Calculated properties

| Formula | Space group | Method | Crystallographic density D_x [g/cm³] | Decomposition energy ΔE_d (compound minus competing phases) [meV/atom] | Cohesive energy (E_coh) [eV atom⁻¹] |
|---|---|---|---|---|---|
| orthorhombic AgAu2O4 | Cmmm | r2SCAN | 8.59 | 80 | 3.12 |